Compound, Space group, Case, Theory, Remark, Result
formation of EtCp_ads and H_ads from EtCpH_ads on the Rh(111) slab, -, EtCpH: 1-ethylcyclopentadiene, r²SCAN+rVV10//rev-vdW-DF2, the same calculation in rev-vdW-DF2 missed its lab check; the slab's lower magnetic state isn't used, "forward activation barrier from the adsorbed reactant 0.26 eV; E_a,app (from the gas-phase reactant) -2.59 eV"
Ir(111) with 3.9×10¹⁴ O/cm² on its terrace, -, "etch step *IrO + *O → IrO2(g) (the Ir is an adatom, and takes O from the terrace), 1.02 nm² cell", RPBE//r²SCAN+rVV10, not checked against measurements; a higher saddle may lie on the way, activation energy E_a 0.73 eV; backward barrier from the adsorbed product state 0.47 eV
c-Si, -, "Asᵢ, charge 0, spin 1/2, about Cs symmetry, nucleus: Si with 1 As at 2.27 Å and 3 Si at 2.28 to 2.37 Å, 2.27 Å from the atom with the most spin", r²SCAN on HSE06 geometries, the isotropic part lacks core polarization, isotropic hyperfine constant a(²⁹Si) -6.96 MHz; A_dip(²⁹Si) (A∥ = A_iso + 2A_dip) -10.7 MHz
second transition state in the aqueous cleavage of the Si-O bond of SiF2-O in the ring SiF2O(SiH2O)4 (a cluster model of SiO2) by HF with H3O⁺, -, "3 further explicit waters, etchant at 1 mol/L, its parts already together, associative path; at this point: H transfer", ωB97M-V/SMD//B3LYP-D4, -, Wiberg bond index of the Si–O bond to the leaving group 0.45; IAO charge on the central Si atom 2.02 e; IAO charge q(O) of the leaving atom -0.89 e
electron-induced dipolar dissociation of gaseous TeBr₂ into Br⁻ and TeBr⁺, -, -, CCSD(T)//ωB97X-D3(BJ), not checked against measurements, thermodynamic threshold (T = 0 K) 7.41 eV
"Mo(110), with half a layer of O in threefold hollows (2×1)", -, "reacted SiCl4 (split into Cl3Si (on O) and Cl (on Mo)), coverage 0.89 per nm²", r²SCAN on r²SCAN+rVV10 geometries, other products may be lower, Φ (with adsorbate) 4.91 eV
fluorine-passivated β-Ga₂O₃(010) with 11.6 fluorine atoms per nm², -, "reaction Ga* + 3 F* + 2 CH3OH(g) → Ga vacancy + GaF(OCH3)2(g) + 2 HF(g) at a top Ga atom (originally bonded to 3 F and 2 O), 1.37 nm² cell", rev-vdW-DF2//r²SCAN+rVV10, "r2SCAN+rVV10 missed its lab check on which materials etch; the surface is metastable, as it has a lower form", overall reaction energy per atom removed 4.40 eV
isolated neutral Pd–Ag atom pair, -, "lowest electronic state found, head-on collision, by centre-of-mass energy", scalar-relativistic LDA, not checked against measurements, minimum interatomic separation R_min in a collision at 1 eV 1.938 Å; minimum interatomic separation R_min in a collision at 3 eV 1.843 Å; minimum interatomic separation R_min in a collision at 10 eV 1.663 Å; minimum interatomic separation R_min in a collision at 30 eV 1.449 Å; minimum interatomic separation R_min in a collision at 100 eV 1.185 Å; minimum interatomic separation R_min in a collision at 300 eV 0.935 Å
the reaction CH3C(O)CC(CH3)O* → CH3CCC(CH3)O* + O* on Al-terminated RuAl(100), -, -, optB88-vdW//rev-vdW-DF2, the same calculation in rev-vdW-DF2 missed its lab check, forward activation barrier from the adsorbed reactant 1.02 eV
amorphous phase of In-Ga-Zn-O with 3:1:2 cation stoichiometry, -, "O atom (bonded to 3 In and 1 Ga; 3.26 Å from the defect) at interstitial H (charge -1; as a hydroxyl; nearest metals In at 2.6 Å, In at 2.7 Å, In at 3.0 Å, In at 3.0 Å and In at 3.1 Å)", HSE06 on r²SCAN geometries, "such values missed their lab check; a learned potential made the glass; the structure isn't a minimum in HSE06; it may ionize in a larger cell; metals trap two of the electrons, and in HSE06 such forms are almost never as stable as charge +1; includes a lasting rearrangement of the glass", oxygen-17 quadrupolar coupling C_Q 3.48 MHz
a Ga dangling bond (backed by three N) with Si in place of the Ga near the interface of Si3N4 on the polar faces of GaN, -, "0.6 Å into the GaN from interface 1, the Ga face, (0001), of GaN against Si3N4", HSE06 hybrid DFT, one site in one model, "M_tot (spin) for charge state +1 1 μB; shortest bond length of the Si atom, to N, charge state +1 1.768 Å; net atomic charge on the Si atom from IAO population analysis, charge state +1 1.09 e; Hirshfeld spin on the main spin-bearing atom, Si, q = +1 0.54 μB"
fluorinated bixbyite In₂O₃(111) (3.4 bridging F/nm²) after adsorption of 2.3 HF/nm², -, "removal of one surface atom as H2O(g), 1.78 nm² cell", rev-vdW-DF2//r²SCAN+rVV10, "not checked against measurements; a rebuilt layer, which a real surface needn't reach; an upper bound", "E_rem, lowest value among the sites found, any ligands sourced from the surface 1.13 eV"
ion-pair production in the gas phase (e + AlCl(NH₃) → NH₃⁺ + AlCl⁻ + e), -, -, PBE0-D3(BJ)//ωB97X-D3(BJ), not checked against measurements, thermodynamic threshold (T = 0 K) 10.25 eV
wurtzite ZnO, P63mc, "Cu on Zn's site next to a vacancy of O, in its lowest form at each charge", HSE06 hybrid DFT, not checked against measurements, "thermodynamic transition level ε(+2/+1) relative to the valence band maximum at a hydrostatic volumetric strain of -1.5% 1.587 eV; thermodynamic transition level ε(+2/+1) relative to the valence band maximum at a hydrostatic volumetric strain of +1.5% 1.640 eV; (+2/+1) charge transition level above the VBM at +2% biaxial strain in the (001) plane 1.736 eV; (+2/+1) charge transition level above the VBM at -1% strain under uniaxial stress along [100], most favorable defect orientation 1.582 eV; (+2/+1) charge transition level above the VBM at +1% strain under uniaxial stress along [100], most favorable defect orientation 1.619 eV"
an O vacancy near the interface of amorphous Al2O3 on β-Ga2O3(-201), -, "0.7 Å into the amorphous Al2O3 from interface 2, total charge 0, reaction: the O vacancy + H2 → 2 H on its cations", r²SCAN + transition-state theory with a kT/h prefactor, one path at one site in one model; not checked against measurements, "log10 of the reverse-reaction rate per second with zero-point vibrational energy correction, 125 °C -8.5; log10 of the reverse-reaction rate per second with zero-point vibrational energy correction, 400 °C 0.5"
tetragonal (P42/nmc) HfO2 with Dy on 12.5% of the cation sites and compensating vacancies on 3.12% of the O sites, -, "stress-free, one quasi-random Hf28Dy4O62 cell", GGA-PBEsol, "not checked against measurements; the tetragonal cell is distorted, and is tetragonal only on average; the cell is held, and may deform if free", direction-averaged optical permittivity 5.05
L12 NbZn₃, -, -, HSE06 hybrid DFT, not checked against measurements, "spin-summed Fermi surface area 20.5 Å⁻²; mean Fermi velocity v_F 7.42 ×10⁵ m/s; electronic density of states at the Fermi energy, N(E_F) 0.278 states/(eV atom)"
"aqueous conversion of [Mg(SO4)(H2O)5] (octahedral, singlet, ligand bound by 1 sulfuryl O) to [Mg(SO4)(H2O)4] (trigonal bipyramidal, singlet, ligand bound by 1 sulfuryl O)", -, "balanced by liquid water; ligand, in any protonation state: sulfate", PBE0-D3(BJ)/SMD//B3LYP-D4 with no outer waters, not checked against measurements, change in standard Gibbs free energy at 25 °C 14.7 kJ/mol
monoclinic ZrO2, P21/c, "vacancy of O, charge +1, spin 1/2, on the O site with 3 Zr at a mean 2.09 Å, about C1 symmetry, nucleus: Zr with 6 O at 2.04 to 2.26 Å, with the most spin", HSE06 hybrid DFT, "hardly checked against measurements for such a metal; much of the isotropic part may be the PAW potential's error; the isotropic part is numerically unsure by about 3 MHz; the orbital term is left out, and may be large; the isotropic part lacks core polarization", ⁹¹Zr Fermi contact term A_iso -74.1 MHz
Li-P co-doped wurtzite GaN with 12.5% Li and 12.5% P on the cation sites, -, "stress-free, one quasi-random Ga36Li6P6N48 cell", r2SCAN meta-GGA, not checked against measurements, a lattice parameter 3.159 Å; unit-cell parameter c 5.164 Å
OsSi, Pm-3m, off-center Cl on the Os site, RPBE, not checked against measurements, "defect formation energy relative to the lowest-energy Cl site at the Os-rich limit where a native defect becomes spontaneous 2.02 eV; defect formation energy relative to the lowest-energy Cl site at the Si-rich limit where a native defect becomes spontaneous 0.00 eV; E_f − E_f,min for Cl sites at mid-range chemical potentials 0.14 eV"
diamond-cubic Ge, -, "Ta_Ge, charge -1, 2 unpaired electrons, no free-carrier scattering", HSE06 (partly with r²SCAN force constants) + T-matrix and Boltzmann transport, "the same calculation in r2SCAN missed its lab check on dopants that give free carriers; leaves out scattering by the defect's spin or reorientation; from a small supercell, whose images affect the defect strongly", "lattice thermal conductivity (LTC) with 1 × 10^17 defects/cm^3 at T = 300 K 66.3 W m⁻¹ K⁻¹; κ_lat(300 K) at a defect concentration of 1×10¹⁸ cm⁻³ 64.8 W m⁻¹ K⁻¹; κ_L at 300 K with 1 × 10¹⁹ defects/cm³ 56.4 W m⁻¹ K⁻¹; κ_latt(300 K) at a defect concentration of 1×10²⁰ cm⁻³ 35.6 W m⁻¹ K⁻¹; lattice thermal conductivity κ_L (300 K, 1e21 defects/cm³) 13.7 W m⁻¹ K⁻¹"
"dissociative ionization of gaseous GeCl₃(OAc) by electron impact to give GeCl₃, rearranged OAc⁺ and 2 outgoing electrons", -, -, r²SCAN-D4//ωB97X-D3(BJ), not checked against measurements, thermodynamic threshold (T = 0 K) 11.33 eV
"Si₀.₅Ge₀.₅(100)-(2×1), with one Cl on each dimer atom", -, "etch step (*Ge)2GeCl2 + H(g) → (*Ge)GeHCl2 + *Ge• (H• breaking the Ge-Ge back bond; once the site has reacted with 1 Cl2), at a site where one Ge atom starts bonded to Cl at 2.14, Cl at 2.25, Ge at 2.43, Ge at 2.53 Å, 1.22 nm² cell", r²SCAN+rVV10, includes the strain of a crowded layer; one random arrangement of the alloy, new Ge–H bond length in the product 1.53 Å